Computed values

According to r2SCAN+D3(BJ)-ATM, the (0001) surface of TaRu3 (P63/mmc) (8.7 Å film) has a surface energy of 2.60 J/m2. At the r²SCAN level, LiTaO2(11-20) surface (P63/mmc) (4.3 Å thick film) shows a surface energy of 2.39 J/m2. At the optPBE-vdW level, the (311) surface of L12 Ni3Fe (Pm-3m) (6.3 Å film) (remark: doubtful: it includes the strain energy of another functional's geometry) shows a surface energy of 2.47 J/m2. According to PBEsol, LaSc2NO2(11-20) surface (P-3m1) (6.4 Å thick film) has a surface energy of 1.97 J/m2. According to HSE06, Li2BaSrBi2(11-20) surface (P-3m1) (9.9 Å thick film) has a surface energy of 0.56 J/m2. At the r²SCAN level, In2Te(010) surface (C2/m) (10.9 Å thick film) (remark: doubtful: it includes the strain energy of another functional's geometry) shows a surface energy of 0.29 J/m2. According to r²SCAN, K2CdCl4(100) surface (C2/m) (5.7 Å thick film) has a surface energy of 0.25 J/m2. At the SevenNet-0 (machine-learned potential) level, Co2NiAl5(100) surface (I4mm) (9.9 Å thick film) shows a surface energy of 1.10 J/m2. At the r²SCAN level, ScTiGe4(010) surface (Amm2) (9.3 Å thick film) (remark: doubtful: the cell's symmetry or starting geometry may have kept it from a lower structure) shows a surface energy of 1.58 J/m2. At the rev-vdW-DF2 level, Al2S3(100) surface (C2/m) (22.3 Å thick film) (remark: doubtful: it includes the strain energy of another functional's geometry) shows a surface energy of 0.38 J/m2. At the PBEsol level, the (111) surface of MoO2 (Fm-3m) (8.5 Å film) (remark: doubtful: two programs disagree under PBEsol) shows a surface energy of 1.20 J/m2. At the r²SCAN level, Nb4WMo5(110) surface (P4/mmm) (4.5 Å thick film) shows a surface energy of 2.86 J/m2. According to HSE06, the (100) surface of BaCu2Si (Pmmn) (12.5 Å film) (remark: doubtful: it includes the strain energy of another functional's geometry) has a surface energy of 0.81 J/m2. According to PBEsol, SrV2O6(001) surface (C2/c) (5.6 Å thick film) has a surface energy of 0.35 J/m2. According to r2SCAN+rVV10, Cd4SnSe5(100) surface (I4/mmm) (4.0 Å thick film) has a surface energy of 0.46 J/m2. According to PET-OMat-S (machine-learned potential), the (010) surface of Mg2PdAu6 (C2/m) (5.9 Å film) has a surface energy of 1.04 J/m2. According to HISS, InAl3P4(010) surface (Cm) (9.8 Å thick film) (remark: doubtful: it includes the strain energy of another functional's geometry) has a surface energy of 0.88 J/m2. At the r²SCAN level, the (010) surface of Ir7Rh3 (C2/m) (7.6 Å film) shows a surface energy of 3.10 J/m2. At the PBEsol level, Ba2IrPdIn4(110) surface (Amm2) (9.8 Å thick film) shows a surface energy of 0.99 J/m2. According to r²SCAN, the (100) surface of RbAuSe (Cmcm) (6.8 Å film) has a surface energy of 0.19 J/m2. At the MACE-MPA-0 (machine-learned potential) level, the (110) surface of Hf5Pd3 (P4/mmm) (9.1 Å film) shows a surface energy of 1.55 J/m2. At the r²SCAN level, SrCa2Au(010) surface (Pnma) (9.9 Å thick film) shows a surface energy of 0.47 J/m2. At the PBEsol level, the (10-10) surface of Ti3Pd4In2 (P-3m1) (7.7 Å film) shows a surface energy of 1.66 J/m2. According to PBEsol, Ir3InAl2(110) surface (P4/mmm) (8.4 Å thick film) has a surface energy of 2.09 J/m2.